DFT results

Calculations on tetragonal Cr$_8$Rh (No. 139) with HISS yield a mean density of states in a window of roughly ±0.2 eV centred on E$_F$ of 0.511 states/eV per atom.
Calculations on tetragonal YSi$_3$ (No. 139) with r2SCAN meta-GGA yield a mean density of states in a window of roughly ±0.4 eV centred on E$_F$ of 0.349 states/eV per atom.
Calculations on the (010) surface of Sc2PtPdGa4 (Amm2) (6.3 Å film) with r2SCAN meta-GGA yield a calculated band gap of 0.00 eV.
Calculations on the tetragonal Ba$_4$Sr$_4$Ca$_5$(100) surface (No. 87) (14.8 Å film) with AM05 yield an electron work function of 0.59 eV.